Calculated properties

- MgYPt$_{2}$ (Fm$\bar{3}$m, no. 225), v$_{\mathrm{Pt}}$[0], 32-atom supercell, referenced to the pure elements: HSE (remark: doubtful: it includes the strain energy of another functional's geometry) formation energy 1.5 eV
- Cs$_{2}$BiF$_{6}$ (Fm$\bar{3}$m, no. 225), (111) face, 10.7 Å thick: GGA-PBEsol DOS near E$_{F}$ (about ±0.2 eV) 0.544 states/eV per atom